First-principles data

r²SCAN predicts that Mn substituting for Sc (site 1 of 3) in hexagonal MgSc5 in P-6m2, no. 187 (1 out of 20) has a density of states within about 0.4 eV of the Fermi level of 1.105 states/eV per atom, a spin polarisation near the Fermi level of 3.33 %, a net spin moment of the cell of 7.61 μB and a largest spin moment on one atom of 4.067 μB.
PBEsol predicts that tetragonal Ag3Cu in P4/nmm, no. 129 has a density of states within about 0.4 eV of the Fermi level of 0.287 states/eV per atom.